Simulation summary

formula; space group; theory; remark; total magnetic moment per atom [μ_B/atom]
2H-NbLiSe2; -; r²SCAN+rVV10; -; 0.00
Tm2NiGe6 (thulium nickel germanide); Cmce, #64; r2SCAN; 4f moments left out; 0.00
AlSiCN; P3m1, #156; PBEsol; -; 0.00
CdScSbTe; P6_3mc, #186; r2SCAN; -; 0.00
SnBe2P2Se; I-4m2, #119; r2SCAN; -; 0.00
Co5Ge2B; I4/mcm; r2SCAN; -; 0.68
RbGaSi7Te12; P1; PBEsol; -; 0.00
Au2Zn3; Cmcm; r²SCAN+rVV10; -; 0.00
Li2Zr5N7 (lithium zirconium nitride); C2/m, #12; r2SCAN; -; 0.00
Ba3Al2Ge3 (barium aluminum germanide); P-62m, #189; vdW-DF3-opt2; -; 0.00
Be2Mn3O8 (beryllium manganese oxide); R-3m, #166; r²SCAN+U; -; 0.00
Ba5Hf4S13 (barium hafnium sulfide); I4/mmm, #139; HSEsol; -; 0.00
HfN (hafnium mononitride); P6_3/mmc, #194; r2SCAN; -; 0.00
MgSb2 (magnesium antimonide); P2_1/c, #14; r²SCAN+rVV10; -; 0.00
MoKOCl2F3; P-1, #2; rev-vdW-DF2; -; 0.00
ordered Hf0.75Ti0.25; P-6m2, #187; r2SCAN; the magnetic order is undecided; 0.05